DFT results

Task: estimate the EAM (force field) result for NiFe in Pm3̄m, no. 221 (remark: without LO-TO splitting).
Answer: maximum zone-center phonon frequency (no LO-TO splitting) 265 cm⁻¹

Task: estimate the HSE06 hybrid DFT result for TaWAl₁₀ in P312, no. 149 (remark: without LO-TO splitting).
Answer: maximum zone-center phonon frequency (no LO-TO splitting) 401 cm⁻¹

Task: estimate the SevenNet-0 (machine-learned potential) result for Sr₂ZnH₆ in P3̄m1, no. 164 (remark: without LO-TO splitting).
Answer: maximum zone-center phonon frequency (no LO-TO splitting) 1232 cm⁻¹

Task: estimate the rVV10 result for C₂₀H₈Br₂Mn₂O₈S₂ in P1̄, no. 2 (remark: without LO-TO splitting).
Answer: maximum zone-center phonon frequency (no LO-TO splitting) 3154 cm⁻¹

Q: What does r2SCAN+rVV10 give for Mo₂CrS₂Se₄ in P3m1, no. 156 (remark: not the ground state; doubtful; without LO-TO splitting)?
A: The maximum zone-center phonon frequency (no LO-TO splitting) is 466 cm⁻¹.

Task: estimate the r2SCAN+D3(BJ) result for La₂SnBr₂ in P3̄m1, no. 164 (remark: without LO-TO splitting).
Answer: maximum zone-center phonon frequency (no LO-TO splitting) 154 cm⁻¹

Task: estimate the SevenNet-0 (machine-learned potential) result for Ag₃SbO₄ in C2/c, no. 15 (remark: without LO-TO splitting).
Answer: maximum zone-center phonon frequency (no LO-TO splitting) 632 cm⁻¹

Q: What does MACE-MPA-0 (machine-learned potential) give for CoCuSb₃ in P6₃mc, no. 186 (remark: without LO-TO splitting)?
A: The maximum zone-center phonon frequency (no LO-TO splitting) is 169 cm⁻¹.